Computed values

Formula	Space group	System	Method	Remark	Result
La2Cu2GeGa	P-6m2	-	PET-OMat-S (machine-learned potential)	-	cell volume per atom 22.5 Å³ per atom
InN4Sc2Y	Pmmm, no. 47	under biaxial strain of +1.5% in the (010) plane	DFT (r2SCAN)	-	cell volume per atom 12.9 Å³ per atom
ordered Ba0.5Sr0.5SeO4	R-3, no. 148	-	hybrid DFT (HSE06)	-	ΔHf -1.70 eV per atom
BiO6Sr2Ta	Fm-3m, no. 225	-	hybrid DFT (HSE06)	-	calculated minimum direct band gap 3.319 eV
Sc2Te	I4/mmm, no. 139	under biaxial strain of -3% in the (001) plane	DFT-PBEsol	without LO-TO splitting	highest optical phonon frequency at Γ 308 cm^-1
CdHgZn2S4	Cm	at 2 GPa	MS0	-	cell volume per atom 22.0 Å³ per atom
Cu2S2Se2SnZn	C2, no. 5	-	HISS	-	calculated minimum direct band gap 1.547 eV; hole effective mass (harmonic mean over directions) 0.370 mₑ
Al2Au2GaNiTi3	Amm2, no. 38	-	r2SCAN+rVV10	-	density of states within about 0.2 eV of the Fermi energy 0.692 states/eV per atom
Pt4S3Se7Sn	P3m1, no. 156	-	HSE12s	-	calculated Eg 0.54 eV
CeGa6Pd	P4/mmm, no. 123	-	DFT-PBEsol	-	cell volume per atom 18.1 Å³ per atom
N2PbSr	I-42d, no. 122	-	revM06	-	calculated Eg 2.65 eV
AsBGaN	P-6m2, no. 187	-	MS0	-	hole effective mass (harmonic mean over directions) 0.192 mₑ
ZnGa2SnAs4	I-42m	-	PET-OMat-S (machine-learned potential)	-	cell volume per atom 25.1 Å³ per atom
GaSbTi6	Pm-3, no. 200	-	LAK	-	density of states within about 0.2 eV of the Fermi energy 1.439 states/eV per atom
AgCu3Ti2	P-6m2, no. 187	-	EAM (force field)	-	shear modulus (VRH average) 32.61 GPa; E_Hill 88.69 GPa; highest Γ-point phonon frequency of the simulation cell 328.3 cm^-1; ΔE_mix vs. P6/mmm TiCu2 and P6/mmm TiAg2 32.61 meV atom⁻¹; Poisson's ratio (Voigt–Reuss–Hill average) 0.360; polycrystalline longitudinal sound velocity 4.547 km s⁻¹
GaMg6Sn	P4/mmm, no. 123	-	HSE03	-	density of states within about 0.2 eV of the Fermi energy 0.302 states/eV per atom
ordered Ba0.8Ca0.2O	I4/m, no. 87	-	HSEsol+SOC	-	calculated Eg 3.29 eV
ordered Cd0.2Hg0.4Zn0.4Se	I-4m2, no. 119	-	r2SCAN+SOC	-	calculated minimum direct band gap 0.363 eV
Mg2RuZn	Imm2	-	DFT-PBEsol	-	cell volume per atom 15.5 Å³ per atom
Ca2F6Hg	Immm, no. 71	under biaxial strain of +2.4% in the (001) plane	DFT (r2SCAN)	-	E_strain 6.333 meV atom⁻¹; average in-plane stress (tensile positive) 2.990 GPa
CuIrSrZn	R3m, no. 160	uniaxial strain ε = -1.5% along [1-100]	DFT (r2SCAN)	without LO-TO splitting	highest optical phonon frequency at Γ 251 cm^-1
Fe4Al3	I4/mmm	-	DFT (r2SCAN)	-	softest optical mode frequency at q = 0 (negative if unstable) 136.8 cm^-1
HfN2Ti2	C2/m, no. 12	-	r2SCAN-L	-	density of states within about 0.4 eV of the Fermi energy 0.406 states/eV per atom
Ca2CuNSr	P4/mmm, no. 123	-	DFT (r2SCAN)	-	cell volume per atom 24.2 Å³ per atom